Calculated properties

Within DFT-PBEsol, orthorhombic potassium lead arsenide K$_{2}$PbAs$_{2}$ [#72] (remark: doubtful: it includes the strain energy of another functional's geometry) is found to have a formation energy of -0.22 eV/atom.

Within PET-OMAD-S (machine-learned potential), zinc-blende BeTe is found to have a formation energy of -0.35 eV/atom.

trigonal silver mercury indium sulfide Ag$_{2}$HgIn$_{2}$S$_{5}$ [#156] was studied in DFT (LDA) (remark: doubtful: it includes the strain energy of another functional's geometry), where its formation energy equals -0.23 eV/atom.

hexagonal yttrium vanadium oxide YVO$_{3}$ [#194] was studied in DFT-PBE (remark: doubtful: it includes the strain energy of another functional's geometry), where its formation energy equals -2.94 eV/atom.

ZnHgSSe [R3m] was studied in PW91, where its formation energy equals -0.59 eV/atom.

Within r²SCAN+rVV10, Al2TeSe [R3m] (remark: doubtful: it includes the strain energy of another functional's geometry) is found to have a formation energy of -0.59 eV/atom.

Within r²SCAN+rVV10, trigonal SeSnTe [#164] is found to have a formation energy of -0.13 eV/atom.

GaAlN2 [P3m1] was studied in DFT-r2SCAN, where its formation energy equals -1.10 eV/atom.